## CaEr3Ir7Si7 [P4/nmm]
DFT (r2SCAN) results
shear modulus of elasticity: 96 GPa
E: 235 GPa

## Bi9AuNb4W4O36 [Pm]
hybrid DFT (HSE06) results
calculated minimum direct band gap: 2.54 eV